Simulation summary

Formula	Symmetry	Theory	Remark	Result
VFeNi₂	P4/mmm	PBEsol+SOC	doubtful	net magnetic moment 0.22 μB/atom
WCo4	I4/m	rev-vdW-DF2	doubtful: it includes the strain energy of another functional's geometry	formation energy 0.02 eV/atom